Computed values

Within SCAN, BeSrCaFeO6 (F-43m) (remark: doubtful: it includes the strain energy of another functional's geometry) is found to have a formation energy from the elements of -1.6 eV per atom.
Within r²SCAN, PtCsO6I (P312, #149) is found to have a formation energy from the elements of -0.9 eV per atom.
ZrHf4S8Te2 (P3m1, #156) was studied in rVV10, where its formation energy from the elements equals -1.5 eV per atom.
Ga3InAs2P2 (Pmm2, #25) was studied in PET-OMat-S (machine-learned potential), where its formation energy from the elements equals -0.3 eV per atom.
Within GGA-PBEsol, the tantalum iron boride TaFe2B (Cmcm, #63) is found to have a formation energy from the elements of -0.5 eV per atom.
the scandium lead germanide Sc2Pb3Ge (Pm, #6) was studied in HSE (remark: doubtful: it includes the strain energy of another functional's geometry), where its formation energy from the elements equals -0.3 eV per atom.
intermetallic FePt4AgGa2 (P4/mmm, #123) was studied in SCAN+rVV10 (remark: not the ground state; doubtful: it includes the strain energy of another functional's geometry), where its formation energy from the elements equals -0.5 eV per atom.
Within r²SCAN, SrPd2GaAl (I-4m2) is found to have a formation energy from the elements of -0.7 eV per atom.
Within r²SCAN, intermetallic LaMnAl6 (P4/mmm, #123) (spins ferromagnetic) is found to have a formation energy from the elements of -0.3 eV per atom.
Within BEEF-vdW, intermetallic Mn2Ru3Zn (P-3m1, #164) is found to have a formation energy from the elements of 0.0 eV per atom.
intermetallic Ti6ZnBi2 (P-62m, #189) was studied in GGA-PBEsol, where its formation energy from the elements equals -0.2 eV per atom.
W4Se5Te3 (P3m1) was studied in r2SCAN+D3(BJ), where its formation energy from the elements equals -0.4 eV per atom.